Computed values

crystal	case	functional	remark	vertical charge transition level above the Al0.25Ga0.75N VBM (charge 0 → -1) [eV]	reorganisation energy released in charge state -1 after vertical charge transition from 0 [eV]	vertical charge transition level above the Al0.25Ga0.75N VBM (charge -1 → 0) [eV]	reorganisation energy released in charge state 0 after vertical charge transition from -1 [eV]	mass-weighted atomic displacement on charge capture or emission, ΔQ (0/-1) [amu^½ Å]
an N vacancy near the interface of Si3N4 on the polar faces of Al0.25Ga0.75N	5.0 Å into the amorphous Si3N4 from interface 1, the metal face, (0001), of Al0.25Ga0.75N against Si3N4, at a site bonded to 3 Si	DFT-HSE06	one site in one model; includes a wider rearrangement of the stack; this method missed its lab check; includes rebonding	4.37	1.16	0.80	2.41	9.1